CuCa₂Ge₃ (Fmmm) was studied in DFT-r2SCAN, where its main component Vzz of the EFG tensor at Cu equals 3.80 ×10²¹ V/m², its EFG asymmetry parameter η at the Cu site equals 0.02, its Cu NQCC (absolute value) equals 20.2 MHz and its frequency of the uppermost Cu NQR line equals 10.1 MHz.
In₂Ca₂O₅ (Ima2) was studied in DFT-r2SCAN, where its main component Vzz of the EFG tensor at Ca equals -3.95 ×10²¹ V/m², its EFG asymmetry parameter η at the Ca site equals 0.83, its Ca NQCC (absolute value) equals 3.90 MHz and its frequency of the uppermost Ca NQR line equals 0.774 MHz.
Within DFT-r2SCAN, Pd4CuGaAs (P4/mmm) is found to have a main component Vzz of the EFG tensor at Cu of -0.55 ×10²¹ V/m², an EFG asymmetry parameter η at the Cu site of 0.00, a Cu NQCC (absolute value) of 2.95 MHz, a frequency of the uppermost Cu NQR line of 1.47 MHz, a main component Vzz of the EFG tensor at Ga of -2.62 ×10²¹ V/m² and an EFG asymmetry parameter η at the Ga site of 0.00.
Ga₂NiMg₂ (C2/m) was studied in DFT-r2SCAN, where its main component Vzz of the EFG tensor at Ni equals -1.21 ×10²¹ V/m², its EFG asymmetry parameter η at the Ni site equals 0.05, its Ni NQCC (absolute value) equals 4.73 MHz and its frequency of the uppermost Ni NQR line equals 2.36 MHz.
ZrInCuTe₂S (Cmcm) was studied in DFT-r2SCAN, where its main component Vzz of the EFG tensor at Cu equals 2.55 ×10²¹ V/m², its EFG asymmetry parameter η at the Cu site equals 0.81, its Cu NQCC (absolute value) equals 13.6 MHz, its frequency of the uppermost Cu NQR line equals 7.49 MHz, its main component Vzz of the EFG tensor at In equals -4.96 ×10²¹ V/m² and its EFG asymmetry parameter η at the In site equals 0.24.
AlCu₆Pd₁₂ (R-3) was studied in DFT-r2SCAN, where its main component Vzz of the EFG tensor at Cu equals 0.67 ×10²¹ V/m², its EFG asymmetry parameter η at the Cu site equals 0.98, its Cu NQCC (absolute value) equals 3.58 MHz, its frequency of the uppermost Cu NQR line equals 2.06 MHz and its main component Vzz of the EFG tensor at Al equals -0.04 ×10²¹ V/m².
Li2O2 (Immm) was studied in DFT-r2SCAN, where its main component Vzz of the EFG tensor at Li equals -0.131 ×10²¹ V/m², its EFG asymmetry parameter η at the Li site equals 0.11, its Li NQCC (absolute value) equals 0.127 MHz, its frequency of the uppermost Li NQR line equals 0.064 MHz, its main component Vzz of the EFG tensor at O equals 30.8 ×10²¹ V/m² and its EFG asymmetry parameter η at the O site equals 0.00.
In₂HgNa₂I₆ (P-1) was studied in r2SCAN+rVV10, where its main component Vzz of the EFG tensor at Na equals 0.42 ×10²¹ V/m², its EFG asymmetry parameter η at the Na site equals 0.53, its Na NQCC (absolute value) equals 1.05 MHz, its frequency of the uppermost Na NQR line equals 0.546 MHz, its main component Vzz of the EFG tensor at In equals -16.4 ×10²¹ V/m² and its EFG asymmetry parameter η at the In site equals 0.18.